First-principles data

PBEsol predicts that the WRuO4 (010) surface (Cmmm) (10.2 Å thick film) has a density of states within about 0.2 eV of the Fermi level of 0.438 states/eV per atom.
PBE gives the MnFeCo (100) surface (Fmm2) (5.5 Å thick film) a density of states within about 0.2 eV of the Fermi level of 1.329 states/eV per atom, a spin polarisation near the Fermi level of -15.21 % and a largest spin moment on one atom of 3.888 μB.
PBEsol predicts that the (001) surface of W2C (Pbcn) (7.8 Å film) has a density of states within about 0.2 eV of the Fermi level of 0.617 states/eV per atom.
PBE gives a (001) film of In (about 13 Å thick, with W for the outermost In) (remark: doubtful) a density of states within about 0.2 eV of the Fermi level of 0.872 states/eV per atom.
LDA predicts that the NiCu5 (010) surface (C2/m) (11.3 Å thick film) (remark: doubtful) has a density of states within about 0.2 eV of the Fermi level of 0.404 states/eV per atom.
LDA gives the FeNiS4 (110) surface (P2/m) (5.4 Å thick film) (remark: doubtful) a density of states within about 0.2 eV of the Fermi level of 0.722 states/eV per atom.
PBE predicts that the PtCoSi4 (11-20) surface (R-3m) (5.8 Å thick film) has a density of states within about 0.2 eV of the Fermi level of 0.459 states/eV per atom.
LDA gives a (100) film of Pt2GeSi (about 7 Å thick (on the ordered crystal's own axes), with Pb for the outermost Ge) a density of states within about 0.2 eV of the Fermi level of 0.389 states/eV per atom.
PBE predicts that the Al2Ni (11-20) surface (P-3m1) (5.6 Å thick film) (remark: doubtful: the k-mesh, or the interpolation on it, may be too coarse) has a density of states within about 0.2 eV of the Fermi level of 0.661 states/eV per atom.
r2SCAN gives α-Bi (remark: doubtful) a density of states within about 0.2 eV of the Fermi level of 0.051 states/eV per atom.
r2SCAN predicts that the (100) surface of IrPtGe2 (Pmn21) (3.7 Å film) has a density of states within about 0.2 eV of the Fermi level of 0.649 states/eV per atom.
LDA predicts that a 2D form of TaS2 (R-3m) (4 layers thick) has a density of states within about 0.2 eV of the Fermi level of 0.490 states/eV per atom.
LDA predicts that CuAl2 (Cmmm) has a density of states within about 0.2 eV of the Fermi level of 0.343 states/eV per atom.
LDA predicts that the TiVGe2Si2 (110) surface (F222) (10.3 Å thick film) has a density of states within about 0.2 eV of the Fermi level of 0.685 states/eV per atom.
PW91 predicts that a thin (010)-oriented layer of BaScGeSi (around 8 Å in thickness, indices relative to the ordered structure's axes, outermost Ge exchanged for Pb) has a density of states within about 0.2 eV of the Fermi level of 0.787 states/eV per atom.
PBEsol gives HfTiSi2 (P21/m) a density of states within about 0.2 eV of the Fermi level of 0.291 states/eV per atom.
r²SCAN+SOC predicts that the HfZrCu (100) surface (I4mm) (4.7 Å thick film) has a density of states within about 0.2 eV of the Fermi level of 1.265 states/eV per atom.
LDA gives the Ni2Cu3 (100) surface (C2/m) (3.6 Å thick film) a density of states within about 0.2 eV of the Fermi level of 1.121 states/eV per atom, a spin polarisation near the Fermi level of -54.36 % and a largest spin moment on one atom of 0.443 μB.
PBE gives the (11-20) surface of PtTe2 (P-3m1) (8.1 Å film) (remark: doubtful) a density of states within about 0.2 eV of the Fermi level of 0.682 states/eV per atom.
PBEsol predicts that a thin (001)-oriented layer of MgMnGe (thickness: approx. 13 Å) (remark: doubtful) has a density of states within about 0.2 eV of the Fermi level of 0.553 states/eV per atom and a spin polarisation near the Fermi level of -34.93 %.
PBE gives the (001) surface of HfZr2N3 (I4/mmm) (20.4 Å film) a density of states within about 0.2 eV of the Fermi level of 0.334 states/eV per atom.
PBE gives Ni2InSb (Pmn21) a density of states within about 0.2 eV of the Fermi level of 0.385 states/eV per atom.
LDA gives a 2D form of 1T-TiSe2 (P-3m1) (4 layers thick) a density of states within about 0.2 eV of the Fermi level of 0.321 states/eV per atom.
AM05 predicts that the TiRh (11-20) surface (R-3m) (8.8 Å thick film) has a density of states within about 0.2 eV of the Fermi level of 1.086 states/eV per atom.